Simulation summary

AgInGeSe4 [I-4] by r2SCAN+rVV10 → bulk over shear modulus 2.47, longitudinal sound speed 3.07 km/s, transverse sound speed 1.58 km/s, mean sound speed 1.76 km/s, Debye temperature 174 K, minimum lattice thermal conductivity 0.38 W/(m K)